{"compound": "maricite NaFePO4", "system": "at 300 K", "method": "r²SCAN+U", "lattice thermal conductivity (κl) along [100] [W/(m K)]": 1.9, "κL along b [W/(m K)]": 1.8, "lattice thermal conductivity along the c axis [W/(m K)]": 1.7}
{"compound": "monoclinic LaTaO4", "space_group": "P21/c", "system": "at 600 K", "method": "DFT-r2SCAN", "lattice thermal conductivity (κl) along [100] [W/(m K)]": 1.3, "κL along b [W/(m K)]": 1.6, "lattice thermal conductivity along the c axis [W/(m K)]": 2.5}
{"compound": "hexagonal antiperovskite Ba3SbN", "space_group": "P63/mmc", "system": "at 300 K", "method": "r²SCAN+rVV10", "lattice thermal conductivity [W/(m K)]": 1.5, "lattice thermal conductivity κl in the absence of isotopic disorder [W/(m K)]": 1.5, "lattice thermal conductivity at a grain size of 100 nm [W/(m K)]": 1.3, "lattice thermal diffusivity [mm²/s]": 1.2, "volumetric specific heat at constant volume [MJ/(m³ K)]": 1.22, "mode-heat-capacity-weighted average anharmonic linewidth as a percentage of frequency": 4.5}
{"compound": "LiLa2FeO6", "space_group": "R-3", "system": "at 300 K", "method": "r²SCAN+U", "lattice thermal conductivity (κl) along [100] [W/(m K)]": 2.1, "κL along b [W/(m K)]": 2.1, "lattice thermal conductivity along the c axis [W/(m K)]": 3.0}